Simulation summary

DFT-HSE06 predicts that Rb2B12H12 (space group Fm-3) has a calculated least direct gap of 6.69 eV and a calculated band gap with spin-orbit coupling of 6.67 eV.